Calculated properties

amorphous In-Ga-Zn-O (In:Ga:Zn = 2:1:3), O atom (of a hydroxyl; neighbours Zn at 1.97 Å (which has 4 O), Ga at 2.18 Å (5 O), In at 2.26 Å (6 O); H at 1.009 Å; 1.01 Å from the defect) at interstitial H (charge -1; as a hydroxyl; nearest metals Ga at 2.4 Å, Zn at 2.5 Å, Zn at 2.5 Å, In at 2.5 Å and Zn at 2.6 Å) by r2SCAN ΔSCF (remark: a learned potential made the glass; it may ionize in a larger cell; metals trap two of the electrons, and in HSE06 such forms are almost never as stable as charge +1; includes a lasting rearrangement of the glass; without the cell's charged background, about 0.2 eV higher per unit of positive charge) => XPS chemical shift ΔEb of the O 1s level relative to its mean in the defect-free film 0.93 eV
pristine α-Al2O3(0001), O atom (in C2F3O2; bonded to C, and to Al of the surface) of reacted CF3COOH (split into C2F3O2 (on Al) and H (on O)), areal coverage of 0.73 per square nanometer by r2SCAN ΔSCF on r2SCAN+rVV10 geometries (remark: not checked against measurements; other products may be lower) => O 1s binding energy shift relative to O bonded to C in gas-phase CF3COOH -1.75 eV, initial-state component of the O 1s binding energy shift with respect to O bound to C in gaseous CF3COOH -0.43 eV, final-state component ΔE_final of the O 1s shift from O bonded to C in CF3COOH gas -1.32 eV
In2O3 with an amorphous structure, O atom (neighbours In at 2.07 Å (which has 4 O), In at 2.11 Å (5 O), In at 2.17 Å (6 O); 2.59 Å from the defect) at an O vacancy holding one H (charge +1; as H on metal; the missing O was bonded to 3 In; nearest metals In at 1.9 Å, In at 2.3 Å, In at 2.4 Å, In at 3.4 Å and In at 4.0 Å) by LAK ΔSCF on r2SCAN geometries (remark: not checked against measurements; a learned potential made the glass; without the cell's charged background, about 0.2 eV higher per unit of positive charge) => XPS chemical shift ΔEb of the O 1s level relative to its mean in the defect-free film -0.04 eV
baddeleyite (ZrO2), defect pair of an Al substitutional on Zr and H in an interstitial position (Al_Zr–H_i), charge 0, atom: O with 1 H at 0.97 Å, 1 Al at 2.13 Å and 2 Zr at 2.32 Å, 1.0 Å from the defect by HSE06 ΔSCF on r2SCAN geometries (remark: such values missed their lab check) => O 1s XPS chemical shift vs. the equivalent site in the defect-free crystal 1.97 eV, ΔEB(O 1s) relative to the perfect-crystal O site average 1.72 eV
amorphous In-Ga-Zn-O (In:Ga:Zn = 1:4:1), O atom (of a hydroxyl; neighbours Ga at 1.86 Å (which has 4 O), Zn at 1.99 Å (4 O); H at 0.984 Å; 0.98 Å from the defect) at interstitial H (charge -1; as a hydroxyl; nearest metals Ga at 2.4 Å, Zn at 2.5 Å, Zn at 2.5 Å, Ga at 2.8 Å and In at 3.0 Å) by HSE06 ΔSCF on r2SCAN geometries (remark: a learned potential made the glass; it may ionize in a larger cell; metals trap two of the electrons, and in HSE06 such forms are almost never as stable as charge +1; without the cell's charged background, about 0.2 eV higher per unit of positive charge) => XPS chemical shift ΔEb of the O 1s level relative to its mean in the defect-free film 1.18 eV
Al2SiO5 on GaN(0001), O atom (bonded to 2 Al at 1.82 to 1.83 Å and 1 Ga at 1.90 Å; 0.9 Å into the amorphous Al2SiO5 from the interface at the Ga face (0001) of GaN) in a stack by r2SCAN ΔSCF on HSE06 geometries (remark: atoms' shifts narrowly missed their lab check; one small model of the interface) => EB − ⟨EB⟩ for O 1s (average taken inside the amorphous Al2SiO5) -0.45 eV
o-Hf0.5Zr0.5O2(100) on a-SiO2, O atom (bonded to 2 Zr at 2.03 to 2.09 Å and 1 Hf at 2.23 Å; 2.2 Å from the defect's centre; 2.8 Å into the orthorhombic Hf0.5Zr0.5O2 from the interface) at an O vacancy (charge +2; 1.8 Å into the orthorhombic Hf0.5Zr0.5O2 from the interface) in a stack by PBEsol ΔSCF on HSE06 geometries (remark: atoms' shifts narrowly missed their lab check; one small model of the interface; the alloy is an ordered stand-in) => XPS binding-energy shift of O 1s from the same atom's defect-free value 0.85 eV, contribution of initial-state effects to the oxygen 1s XPS shift compared with the same atom without the defect 0.82 eV, screening part of the defect-induced O 1s core-level shift (same atom, with vs. without the defect) 0.03 eV
InGaZnO4 in P2/m, Hf on In's site next to interstitial F, Ga and Zn ordered in rows, charge 0, on the In site with 6 O at 2.17 to 2.23 Å, atom: O with 1 Zn at 2.03 Å, 2 In at 2.05 to 2.21 Å, 1 Hf at 2.12 Å and 1 F at 2.27 Å, 2.1 Å from the defect by HSE06 ΔSCF on r2SCAN geometries (remark: such values missed their lab check) => O 1s XPS chemical shift vs. the equivalent site in the defect-free crystal -0.31 eV, ΔEB(O 1s) relative to the perfect-crystal O site average -0.55 eV
Si-I, defect pair of N in an interstitial position and O in an interstitial position (N_i–O_i), charge -1, atom: O with 2 Si at 1.64 to 1.65 Å, part of the defect by PBEsol ΔSCF on r2SCAN geometries (remark: such values missed their lab check; one k-point can split like atoms by about 0.3 eV) => ΔEB(O 1s) relative to O_i (q = 0) 0.04 eV
amorphous oxide of Ga and Zn in the atomic ratio 1:2, O atom (neighbours Ga at 1.86 Å (which has 4 O), Zn at 2.02 Å (4 O), Zn at 2.12 Å (4 O), Ga at 2.17 Å (4 O); 2.31 Å from the defect) at interstitial H (charge -1; as H on metal; nearest metals Ga at 1.6 Å, Zn at 1.8 Å, Zn at 2.8 Å, Ga at 2.9 Å and Ga at 2.9 Å) by HSE06 ΔSCF on r2SCAN geometries (remark: not checked against measurements; a learned potential made the glass; usually not the lowest form at this charge; without the cell's charged background, about 0.2 eV higher per unit of positive charge) => XPS chemical shift ΔEb of the O 1s level relative to its mean in the defect-free film -0.02 eV
a-SiO2 between two TiN(001) contacts (1.7 extra O/nm²), O atom (bonded to 2 Si at 1.62 to 1.71 Å with an angle of 96°; 2.6 Å from the defect's centre; 3.8 Å into the amorphous SiO2 from the electrode's outer plane) at interstitial O (2.0 Å into the amorphous SiO2 from the electrode's outer plane) in a stack by PBEsol ΔSCF on r2SCAN geometries (remark: atoms' shifts narrowly missed their lab check; one small model of the interface; the shift's zero is unsure by a few tenths of an eV) => O 1s CLS vs. the mean BE 3–5.5 Å from the metal in defect-free a-SiO2 -1.30 eV, initial-state part of the O 1s XPS chemical shift, measured from the mean line position 3–5.5 Å away from the metal in amorphous SiO2 with the defect absent -1.06 eV, total minus initial-state O 1s binding-energy shift, both referenced to the average 3–5.5 Å from the metal in amorphous SiO2 without the defect -0.24 eV
Al2O3 on GaN(0001), O atom (bonded to 3 Al at 1.68 to 1.98 Å; 2.6 Å from the defect's centre; 2.9 Å into the amorphous Al2O3 from the interface at the Ga face (0001) of GaN) at an O vacancy (charge +2; 4.8 Å into the amorphous Al2O3 from the interface at the Ga face (0001) of GaN) in a stack by PBEsol ΔSCF on HSE06 geometries (remark: atoms' shifts narrowly missed their lab check; one small model of the interface; the glass has partly ordered; includes a wider rearrangement of the stack; not converged with the cell's size) => XPS binding-energy shift of O 1s from the same atom's defect-free value 1.21 eV, contribution of initial-state effects to the oxygen 1s XPS shift compared with the same atom without the defect 1.29 eV